Computed values

With r2SCAN+rVV10, we obtain for a full inhibitor layer of 3-hexyne (bound by hexyne + H* → C6H11*) on amorphous MoO3 surface bearing 4.1 OH groups per square nanometer, a model of the native oxide on Mo metal (1.46 nm² supercell, coverage of 2.7 molecules/nm²) (remark: one patch of a glass that a learned potential made) a mean d(C-O) of the bonds to the surface of 1.37 Å, a mean qB of the largest adsorbed fragment of each molecule of 0.76 e and a change in the cell's dipole moment from the uninhibited surface (positive if its positive end points outward) of 1.28 e Å. Calculations on an inhibitor layer of 1-hexyne (bound by BuCCH + H* → C6H11*) on non-crystalline Al2O3 with 7.2 surface OH groups per square nanometer (1.11 nm² supercell, coverage of 0.9 molecules/nm²) with r2SCAN+rVV10 (remark: one patch of a glass that a learned potential made; sensitive to the site; the slab has a lower form; this layer may not form) yield a mean d(C-O) of the bonds to the surface of 1.34 Å, a mean qB of the largest adsorbed fragment of each molecule of 0.58 e and a change in the cell's dipole moment from the uninhibited surface (positive if its positive end points outward) of -0.06 e Å. Calculations on a full inhibitor layer of 1-hexene (bound by BuCHCH2 + H* → C6H13*) on amorphous SiO2 with 4.1 OH per nm² (1.45 nm² cell, 3.4 molecules per nm²) with r2SCAN+rVV10 (remark: one patch of a glass that a learned potential made; the slab has a lower form; this layer may not form) yield a mean d(C-O) of the bonds to the surface of 1.44 Å, a mean qB of the largest adsorbed fragment of each molecule of 0.61 e and a change in the cell's dipole moment from the uninhibited surface (positive if its positive end points outward) of 0.86 e Å.